Calculated properties

| crystal | symmetry | theory | result |
|---|---|---|---|
| MgIn2Se2S2 | Imma | HSE06 hybrid DFT | calculated direct band gap 1.33 eV |
| RbHfAsS | P2₁/c, #14 | HSE06 hybrid DFT | calculated direct band gap 0.86 eV; calculated electronic band gap Eg with SOC included 0.80 eV |